Computed values

When Mg6SiSnGe (space group #44) is calculated with DFT (PBEsol) (remark: doubtful: it includes the strain energy of another functional's geometry), the excess enthalpy over a mechanical mixture of Immm Mg6SiGe2 and Immm Mg6SiSn2 is 6.349 meV per atom.